Calculated properties

- Ga₄Al₂P₃Sb₃ (space group Pm, No. 6), substitutional Zn impurity at the Ga site (next to 1 P and 3 Sb), 1 out of 8: LDA calculated gap between the highest occupied and lowest unoccupied levels 0.000 eV
- Ti₄Nb₃Pd (space group Pmmm, No. 47), neutral vacant Nb site (site 2 of 2), 32 atoms per supercell: r²SCAN DOS within ~0.4 eV of EF 1.265 states/eV per atom